At the PBEsol ΔSCF on r²SCAN+rVV10 geometries level, an Al atom (bonded to O and 2 C, and to O of the surface) of intact adsorbed AlMe2(OiPr) on hydroxylated α-Al2O3(0001), with 15.3 bridging OH per nm² (coverage 0.73 per nm²) (remark: its lab check passed, but had no case like this; its calibration, in a metal, may not carry over) shows an Al 2p3/2 binding energy (referenced to the vacuum level of the adsorbate-free surface, calibrated to one measured line) of 77.13 eV.